Calculated properties

Task: estimate the HSE (33% exact exchange) defect energies in mass action result for GaSb with 10^20.36 zinc dopant atoms per cubic centimetre, synthesized at 700 °C with the anion share set to 0.8.
Answer: log10 hole carrier concentration (cm-3) 20.35, log₁₀ solid solubility (cm⁻³) 20.58 and supersaturation Δμ -0.137 eV

Task: estimate the DFT code (r2SCAN) result for ZnSe, doped with 10^17 cm⁻³ Li, grown at 1000 °C with anion share 1.
Answer: log10 hole carrier concentration (cm-3) 18.11, log₁₀ solid solubility (cm⁻³) 20.61 and supersaturation Δμ -1.30 eV

Q: What does VASP (PBEsol with hybrid band edges) give for hexagonal 4H-SiC grown at T = 1900 °C (anion share 1) and doped to 10^20.55 cm⁻³ with aluminum and to 10^19.7 cm⁻³ with nitrogen?
A: The log10 hole carrier concentration (cm-3) is 17.63, the log₁₀ of the concentration of compensating charges in cm⁻³ is 19.27 and the supersaturation Δμ is 0.366 eV.

Q: What does VASP (PBEsol with hybrid band edges) give for CuI with 10^18.5 lithium dopant atoms per cubic centimetre, synthesized at 250 °C with the anion share set to 0.7?
A: The log10 hole carrier concentration (cm-3) is 18.75, the acceptor ionization energy is 0.150 eV, the log₁₀ of the concentration of compensating charges in cm⁻³ is 17.16 and the supersaturation Δμ is -0.288 eV.

Task: estimate the VASP (PBEsol with hybrid band edges) result for 45% MgTe-alloyed ZnTe:Li (N_Li = 10^18 cm⁻³, T_growth = 500 °C, anion share = 1).
Answer: log10 hole carrier concentration (cm-3) 15.00, log₁₀ of the concentration of compensating charges in cm⁻³ 17.64 and supersaturation Δμ -0.215 eV

Q: What does VASP (PBEsol with hybrid band edges) give for WS2 with 10^20.62 niobium dopant atoms per cubic centimetre, synthesized at 1100 °C with the anion share set to 0.7?
A: The log10 hole carrier concentration (cm-3) is 20.62, the acceptor ionization energy is 0.186 eV and the supersaturation Δμ is 0.126 eV.

Q: What does our DFT code (r2SCAN) give for SnSe:Ag (30% SnS, [Ag] = 10^19.1 cm⁻³, growth temperature 700 °C, anion share 1)?
A: The log10 hole carrier concentration (cm-3) is 20.41, the acceptor ionization energy is 0.00102 eV and the supersaturation Δμ is -0.222 eV.

Task: estimate the VASP (PBEsol with hybrid band edges) result for WS2 with 17% WSe2, doped with 10^20.58 cm⁻³ Nb, grown at 1100 °C with anion share 0.9.
Answer: log10 hole carrier concentration (cm-3) 20.58 and supersaturation Δμ -0.00937 eV

Task: estimate the HSE (33% exact exchange) defect energies in mass action result for SnSe with 10^20.2 sodium dopant atoms per cubic centimetre, synthesized at 700 °C with the anion share set to 0.6.
Answer: log10 hole carrier concentration (cm-3) 20.18, log₁₀ solid solubility (cm⁻³) 20.08 and supersaturation Δμ 0.0531 eV

Q: What does VASP (PBEsol with hybrid band edges) give for GaAs, doped with 10^20.5 cm⁻³ Be, grown at 900 °C with anion share 0.7?
A: The log10 hole carrier concentration (cm-3) is 20.26 and the supersaturation Δμ is 0.00708 eV.

Task: estimate the HSE (25% exact exchange in Si, 33% in Ge) defect energies with mass action result for germanium (dopant: gallium, concentration: 10^19.92 atoms/cm³, growth temperature: 800 °C).
Answer: log10 hole carrier concentration (cm-3) 19.92, log₁₀ solid solubility (cm⁻³) 20.64 and supersaturation Δμ -0.470 eV

Q: What does our DFT code (r2SCAN) give for a solid solution of 10 mol% SnSe in SnS, N-doped at a level of 10^18.55 cm⁻³, grown under hydrogen (10^−1.5 bar, 400 °C, anion share 1) and thermally annealed at 400 °C (remark: hydrogen from H2 or its compound with the anion, whichever gives it the lower chemical potential)?
A: The log10 hole carrier concentration (cm-3) is 19.80 and the log₁₀ of the concentration of compensating charges in cm⁻³ is 15.28.

Q: What does our DFT code (r2SCAN) give for ZnTe with 10^19.4 lithium dopant atoms per cubic centimetre, synthesized at 800 °C with the anion share set to 1?
A: The log10 hole carrier concentration (cm-3) is 19.45, the log₁₀ of the concentration of compensating charges in cm⁻³ is 15.54 and the supersaturation Δμ is -0.424 eV.

Task: estimate the VASP (PBEsol with hybrid band edges) result for 40% GaAs-alloyed AlAs:Be (N_Be = 10^19.55 cm⁻³, T_growth = 900 °C, anion share = 0.7).
Answer: log10 hole carrier concentration (cm-3) 19.40 and supersaturation Δμ -0.121 eV

Task: estimate the VASP (PBEsol with hybrid band edges) result for WSe2, doped with 10^20.7 cm⁻³ Nb, grown at 1100 °C with anion share 0.7.
Answer: log10 hole carrier concentration (cm-3) 20.70, acceptor ionization energy 0.139 eV, log₁₀ solid solubility (cm⁻³) 20.86 and supersaturation Δμ -0.107 eV

Q: What does VASP (PBEsol with hybrid band edges) give for C-doped GaAs–40% GaP (doping level 10^17.9 cm⁻³) after growth at 1000 °C and anion share 0.3?
A: The log10 hole carrier concentration (cm-3) is 17.83, the acceptor ionization energy is 0.0280 eV and the supersaturation Δμ is 0.767 eV.

Q: What does HSE06 defect energies with mass action give for a solid solution of 50 mol% WS2 in MoS2, Nb-doped at a level of 10^20.7 cm⁻³, grown under hydrogen (10^−3.5 bar, 925 °C, anion share 0.88) and thermally annealed at 425 °C (remark: hydrogen from H2 or its compound with the anion, whichever gives it the lower chemical potential)?
A: The log10 hole carrier concentration (cm-3) is 20.70, the log₁₀ solid solubility (cm⁻³) is 20.57 and the supersaturation Δμ is 0.0899 eV.

Task: estimate the DFT code (r2SCAN) result for the 4H polytype of SiC containing 10^20 Al dopant atoms/cm³ after growth at 2100 °C with anion share 1.
Answer: log10 hole carrier concentration (cm-3) 19.40, acceptor ionization energy 0.160 eV and supersaturation Δμ -0.582 eV

Q: What does our DFT code (r2SCAN) give for SiGe:Ga (10% Ge, N_Ga = 10^20 cm⁻³, T_growth = 700 °C)?
A: The log10 hole carrier concentration (cm-3) is 20.00, the acceptor ionization energy is 0.0367 eV and the supersaturation Δμ is 0.0574 eV.

Q: What does our DFT code (r2SCAN) give for CuGaO2 co-doped with 10^18.5 cm⁻³ Mg and 10^20.5 cm⁻³ Ag and grown at 950 °C with an anion share of 1 and a Cu share of 1?
A: The log10 hole carrier concentration (cm-3) is 19.81 and the log₁₀ solid solubility (cm⁻³) is 21.46.

Task: estimate the VASP (PBEsol) result for GaSb with 10^19.62 beryllium dopant atoms per cubic centimetre, synthesized at 400 °C with the anion share set to 0.5.
Answer: log10 hole carrier concentration (cm-3) 19.62, log₁₀ of the concentration of compensating charges in cm⁻³ 12.22 and supersaturation Δμ -0.171 eV

Q: What does our DFT code (r2SCAN) give for 1% CdTe-alloyed ZnTe:As (N_As = 10^17.5 cm⁻³, T_growth = 700 °C, anion share = 0)?
A: The log10 hole carrier concentration (cm-3) is 17.43 and the supersaturation Δμ is -0.996 eV.

Task: estimate the VASP (PBEsol with hybrid band edges) result for silicon (dopant: boron, concentration: 10^19.23 atoms/cm³, growth temperature: 900 °C).
Answer: log10 hole carrier concentration (cm-3) 19.23, acceptor ionization energy 0.0274 eV, log₁₀ solid solubility (cm⁻³) 19.36 and supersaturation Δμ -0.0562 eV

Task: estimate the VASP (PBEsol with hybrid band edges) result for CuInSe2 containing 10^15 Na atoms/cm³, grown at 350 °C, anion richness 1 (0 = anion-poor, 1 = anion-rich) and copper share 1.
Answer: log10 hole carrier concentration (cm-3) 16.11, log₁₀ of the concentration of compensating charges in cm⁻³ 19.41 and supersaturation Δμ -0.246 eV

Task: estimate the DFT code (r2SCAN) result for a crystal of BAs with silicon doping of 10^18.9 per cm³, thermally annealed at 600 °C following 825 °C growth at anion share 0 under hydrogen at 10^0 bar.
Answer: log10 hole carrier concentration (cm-3) 18.90, log₁₀ of the concentration of compensating charges in cm⁻³ 14.53 and supersaturation Δμ -0.0303 eV

Q: What does HSE (25% exact exchange in Si, 33% in Ge) defect energies in mass action give for silicon (dopant: gallium, concentration: 10^18.8 atoms/cm³, growth temperature: 950 °C)?
A: The log10 hole carrier concentration (cm-3) is 18.59.

Q: What does VASP (PBEsol) give for (Mg, Te) co-doped GaAs–10% GaP (10^18.85 cm⁻³ Mg, 10^18.8 cm⁻³ Te) annealed at 475 °C after growth at 1000 °C in 10^−1 bar of hydrogen at anion share 0.5?
A: The log10 hole carrier concentration (cm-3) is 17.89 and the supersaturation Δμ is -0.167 eV.

Task: estimate the VASP (PBEsol with hybrid band edges) result for a crystal of SnS with sodium doping of 10^19.82 per cm³, thermally annealed at 275 °C following 500 °C growth at anion share 1 under hydrogen at 10^−2.5 bar (remark: hydrogen from H2 or its compound with the anion, whichever gives it the lower chemical potential).
Answer: log10 hole carrier concentration (cm-3) 19.83, log₁₀ of the concentration of compensating charges in cm⁻³ 14.22, log₁₀ solid solubility (cm⁻³) 20.23 and supersaturation Δμ -0.157 eV

Q: What does VASP (PBEsol with hybrid band edges) give for CuGaS2 containing 10^15 Mg atoms/cm³, grown at 850 °C, anion richness 1 (0 = anion-poor, 1 = anion-rich) and copper share 1?
A: The log10 hole carrier concentration (cm-3) is 17.53, the log₁₀ of the concentration of compensating charges in cm⁻³ is 19.27 and the supersaturation Δμ is -1.21 eV.

Task: estimate the VASP (PBEsol) result for c-BN:Be ([Be] = 10^18.5 cm⁻³, growth temperature 1100 °C, anion share 0).
Answer: log10 hole carrier concentration (cm-3) 17.81, log₁₀ of the concentration of compensating charges in cm⁻³ 15.86 and supersaturation Δμ 0.803 eV

Q: What does our DFT code (r2SCAN) give for MoSe2 with 10^19.6 niobium dopant atoms per cubic centimetre, synthesized at 440 °C with the anion share set to 0?
A: The log10 hole carrier concentration (cm-3) is 19.25, the acceptor ionization energy is 0.0840 eV, the log₁₀ solid solubility (cm⁻³) is 19.72 and the supersaturation Δμ is -0.0645 eV.

Task: estimate the DFT code (r2SCAN) result for 4H-SiC, doped with 10^18.4 cm⁻³ Al and 10^17.2 cm⁻³ Sn, grown at 2200 °C with anion share 1 and 10^−1 bar of hydrogen (remark: hydrogen from H2 or its compound with the anion, whichever gives it the lower chemical potential).
Answer: log10 hole carrier concentration (cm-3) 17.75, log₁₀ of the concentration of compensating charges in cm⁻³ 13.88 and supersaturation Δμ -0.226 eV